Compound; Symmetry; Case; Method; v_t (polycrystal) [km/s]; Debye temperature from elastic constants [K]; measured
ScAlO3 (scandium aluminate); R3; ordered, space group R3, 62% unlike pairs; MACE-MPA-0 (machine-learned potential); 4.980; 760.6; ScAlO3 (perovskite, Pnma): transverse speed of sound = 5.72 km/s (isotropic aggregate value)
NiIr; Imma; -; MACE-MPA-0 (machine-learned potential); 2.829; 400.7; -
CuPt-ordered Ga0.5Al0.5As; R3m; -; vdW-DF-C09; 3.015; 349.4; -
SnS2; I-42d; -; PBE+D3(BJ); 1.772; 196.5; -
Te8O; C2; -; DFT (PBEsol); 1.631; 176.1; -
CrN; I4/mmm; -; optB86b-vdW; 4.823; 776.6; -
Al3PAsSb; P3m1; -; DFT (PBEsol); 3.201; 367.5; -
HfZrSiGe; Pmma; -; DFT (PBE); 2.136; 269.6; -